{"compound": "AuIrLa6Ru2", "space_group": "R3", "method": "DFT (r2SCAN)", "bare plasma frequency ωpl [eV]": 2.12, "r.m.s. Fermi speed [×10⁵ m/s]": 3.31, "ρλ [×10⁻¹⁶ Ω m²]": 38.0, "minimum plasma frequency [eV]": 1.98, "maximum plasma frequency [eV]": 2.38, "ρ × λ (best axis) [×10⁻¹⁶ Ω m²]": 32.0}
{"compound": "ScCu6In6", "space_group": "Immm", "method": "DFT (r2SCAN)", "bare plasma frequency ωpl [eV]": 5.10, "r.m.s. Fermi speed [×10⁵ m/s]": 8.02, "ρλ [×10⁻¹⁶ Ω m²]": 16.1, "minimum plasma frequency [eV]": 4.83, "maximum plasma frequency [eV]": 5.55, "ρ × λ (best axis) [×10⁻¹⁶ Ω m²]": 13.4}
{"compound": "Pd4Si", "space_group": "Fdd2", "method": "DFT (r2SCAN)", "bare plasma frequency ωpl [eV]": 4.38, "r.m.s. Fermi speed [×10⁵ m/s]": 4.94, "ρλ [×10⁻¹⁶ Ω m²]": 13.8, "minimum plasma frequency [eV]": 4.00, "maximum plasma frequency [eV]": 5.03, "ρ × λ (best axis) [×10⁻¹⁶ Ω m²]": 10.7}
{"compound": "Ag2Y", "space_group": "I4/mmm", "method": "DFT (r2SCAN)", "bare plasma frequency ωpl [eV]": 4.62, "r.m.s. Fermi speed [×10⁵ m/s]": 6.78, "ρλ [×10⁻¹⁶ Ω m²]": 16.5, "minimum plasma frequency [eV]": 4.37, "maximum plasma frequency [eV]": 4.74, "ρ × λ (best axis) [×10⁻¹⁶ Ω m²]": 16.0}
{"compound": "CuIr2Rh9", "space_group": "P4/mmm", "method": "DFT (r2SCAN)", "bare plasma frequency ωpl [eV]": 5.64, "r.m.s. Fermi speed [×10⁵ m/s]": 3.87, "ρλ [×10⁻¹⁶ Ω m²]": 6.70, "minimum plasma frequency [eV]": 4.00, "maximum plasma frequency [eV]": 6.30, "ρ × λ (best axis) [×10⁻¹⁶ Ω m²]": 5.68}
{"compound": "H9KReSr", "space_group": "Pnma", "method": "DFT (r2SCAN)", "bare plasma frequency ωpl [eV]": 1.01, "r.m.s. Fermi speed [×10⁵ m/s]": 1.94, "ρλ [×10⁻¹⁶ Ω m²]": 99.1, "minimum plasma frequency [eV]": 0.66, "maximum plasma frequency [eV]": 1.46, "ρ × λ (best axis) [×10⁻¹⁶ Ω m²]": 48.6}
{"compound": "BaIn9Ni2", "space_group": "P6/mmm", "method": "DFT (r2SCAN)", "bare plasma frequency ωpl [eV]": 3.92, "r.m.s. Fermi speed [×10⁵ m/s]": 6.02, "ρλ [×10⁻¹⁶ Ω m²]": 20.7, "minimum plasma frequency [eV]": 3.83, "maximum plasma frequency [eV]": 4.10, "ρ × λ (best axis) [×10⁻¹⁶ Ω m²]": 18.6}
{"compound": "FeRh2Ti", "space_group": "P4/mmm", "method": "DFT (r2SCAN)", "bare plasma frequency ωpl [eV]": 3.97, "r.m.s. Fermi speed [×10⁵ m/s]": 3.21, "ρλ [×10⁻¹⁶ Ω m²]": 11.6, "minimum plasma frequency [eV]": 3.30, "maximum plasma frequency [eV]": 5.06, "ρ × λ (best axis) [×10⁻¹⁶ Ω m²]": 8.23}
{"compound": "AlFe14W", "space_group": "P4/mmm", "method": "DFT (r2SCAN)", "bare plasma frequency ωpl [eV]": 3.09, "r.m.s. Fermi speed [×10⁵ m/s]": 2.94, "ρλ [×10⁻¹⁶ Ω m²]": 17.6, "minimum plasma frequency [eV]": 3.04, "maximum plasma frequency [eV]": 3.12, "ρ × λ (best axis) [×10⁻¹⁶ Ω m²]": 17.1}
{"compound": "CuPd4Sc2Sn", "space_group": "R-3m", "method": "DFT (r2SCAN)", "bare plasma frequency ωpl [eV]": 4.70, "r.m.s. Fermi speed [×10⁵ m/s]": 5.84, "ρλ [×10⁻¹⁶ Ω m²]": 13.5, "minimum plasma frequency [eV]": 4.29, "maximum plasma frequency [eV]": 4.89, "ρ × λ (best axis) [×10⁻¹⁶ Ω m²]": 12.5}
{"compound": "AgCa4PdPt2", "space_group": "R-3m", "method": "DFT (r2SCAN)", "bare plasma frequency ωpl [eV]": 4.41, "r.m.s. Fermi speed [×10⁵ m/s]": 8.05, "ρλ [×10⁻¹⁶ Ω m²]": 21.2, "minimum plasma frequency [eV]": 4.41, "maximum plasma frequency [eV]": 4.42, "ρ × λ (best axis) [×10⁻¹⁶ Ω m²]": 21.0}
{"compound": "Al4GaLa2Zn3", "space_group": "P-4m2", "method": "DFT (r2SCAN)", "bare plasma frequency ωpl [eV]": 3.70, "r.m.s. Fermi speed [×10⁵ m/s]": 6.65, "ρλ [×10⁻¹⁶ Ω m²]": 27.2, "minimum plasma frequency [eV]": 2.41, "maximum plasma frequency [eV]": 4.19, "ρ × λ (best axis) [×10⁻¹⁶ Ω m²]": 22.4}
{"compound": "Ca2Ga4IrPd3", "space_group": "P-4m2", "method": "DFT (r2SCAN)", "bare plasma frequency ωpl [eV]": 4.29, "r.m.s. Fermi speed [×10⁵ m/s]": 5.82, "ρλ [×10⁻¹⁶ Ω m²]": 16.6, "minimum plasma frequency [eV]": 3.93, "maximum plasma frequency [eV]": 4.46, "ρ × λ (best axis) [×10⁻¹⁶ Ω m²]": 15.0}
{"compound": "Ba4Al3Si5", "space_group": "P-6m2", "method": "DFT (r2SCAN)", "bare plasma frequency ωpl [eV]": 3.48, "r.m.s. Fermi speed [×10⁵ m/s]": 5.43, "ρλ [×10⁻¹⁶ Ω m²]": 22.6, "minimum plasma frequency [eV]": 1.64, "maximum plasma frequency [eV]": 4.10, "ρ × λ (best axis) [×10⁻¹⁶ Ω m²]": 16.5}
{"compound": "Ag2Si2Sr", "space_group": "I4/mmm", "method": "DFT (r2SCAN)", "bare plasma frequency ωpl [eV]": 5.39, "r.m.s. Fermi speed [×10⁵ m/s]": 9.05, "ρλ [×10⁻¹⁶ Ω m²]": 15.5, "minimum plasma frequency [eV]": 5.04, "maximum plasma frequency [eV]": 6.03, "ρ × λ (best axis) [×10⁻¹⁶ Ω m²]": 12.6}
{"compound": "BiCZr6", "space_group": "R-3", "method": "DFT (r2SCAN)", "bare plasma frequency ωpl [eV]": 2.28, "r.m.s. Fermi speed [×10⁵ m/s]": 3.25, "ρλ [×10⁻¹⁶ Ω m²]": 32.4, "minimum plasma frequency [eV]": 2.17, "maximum plasma frequency [eV]": 2.48, "ρ × λ (best axis) [×10⁻¹⁶ Ω m²]": 27.0}